Calculated properties

Q: What does HSE06 give for a neutral V_Al center (site 1 of 3) in Y2RhAl8 (P4/mmm) (33-site supercell)?
A: The average DOS within approximately ±0.4 eV of the Fermi level is 0.255 states/eV per atom.

Task: estimate the WC result for a Se_O center (3-fold site) in MgNi4O8 (R-3m) (substituted fraction x = 1/16) (remark: not the ground state).
Answer: theoretical E_gap (HOMO-LUMO) 0.000 eV

Task: estimate the OFR2 result for a neutral Ge-on-Pt antisite (site 3 of 3) in Ca2Pt4NiGe3 (P-4m2) (30-atom cell, from the pure elements) (remark: doubtful: it includes the strain energy of another functional's geometry).
Answer: defect formation energy 1.0 eV

Q: What does SCAN+rVV10 give for a neutral Al_Y center in YSc2RhAl3Si2 (Amm2) (36-site supercell)?
A: The average DOS within approximately ±0.4 eV of the Fermi level is 0.323 states/eV per atom.

Q: What does HSE06 give for ordered In0.5Al0.5Sb0.5As0.5 (11-20) (P3m1) (film 13.0 angstroms in thickness)?
A: The surface energy is 0.5 J/m².

Measurements on SrAl4O7 (C2/c) find an optical gap of 5.11 eV (powder, doped with 15% Dy3+, combustion synthesis, UV absorption).
Task: estimate the HSE06 result for a Ta_Al center (site 2 of 2) in SrAl4O7 (C2/c) (substituted fraction x = 1/8).
Answer: theoretical largest energy gap near the Fermi level 3.515 eV and theoretical E_gap (HOMO-LUMO) 2.244 eV

Q: What does HSE06+D3(BJ) give for a 2D form of ZrSeTe (C2/m) (2L)?
A: The theoretical bandgap energy is 0.3 eV.

Q: What does r2SCAN give for the (10-10) surface of RhGe4 (P3121) (8.9 Å film)?
A: The electron work function is 4.5 eV.

Task: estimate the optB88-vdW result for Pb substituting for Sb in Zr3Ti3GaSb2 (P-62m) (1 in 6) (remark: doubtful: it includes the strain energy of another functional's geometry).
Answer: substitutional energy 1.6 eV

Q: What does r2SCAN give for a neutral V_Ni center (next to 4 Co, 4 Ni and 4 Pt) in FeCo2PtNi4 (P4mm) (32-atom host supercell, chemical potentials taken from the elemental phases)?
A: The defect formation energy is 1.3 eV.

Q: What does SCAN+rVV10 give for a 2D form of ordered MoS0.5Se0.5Te (Cm) (3L)?
A: The theoretical bandgap energy is 1.0 eV.

Q: What does r²SCAN+SOC give for ordered Ba0.5Ca0.5F (10-10) (R-3m) (film 6.3 angstroms in thickness)?
A: The surface energy is 0.6 J/m².